## ZnNiF6 (zinc nickel fluoride) [R-3, rhombohedral]
HSE06's gap, shifted by Allen-Heine-Cardona theory (r2SCAN) and a learned potential's expansion (of a structure that only it relaxed) results
band gap at 300 K, with r2SCAN's phonons: 3.10 eV